Simulation summary

## nickel niobate (NiNb<sub>2</sub>O<sub>6</sub>) (P4<sub>2</sub>/mnm)
r²SCAN+rVV10 results
net spin moment: 0.2 μB/atom

## Hf<sub>3</sub>B<sub>2</sub>N (P-3m1)
PBEsol results
calculated band-gap energy: 0.0 eV

## Cs<sub>4</sub>BiPO<sub>5</sub> (Cm)
AM05 results
remark: doubtful
directionally averaged hole effective mass (harmonic mean): 3.315 m_e

## Ag<sub>3</sub>BiSe<sub>4</sub> (I-42m), +1.2% biaxial strain in the (001) plane
PBEsol results
average volume per atom: 27 A^3/atom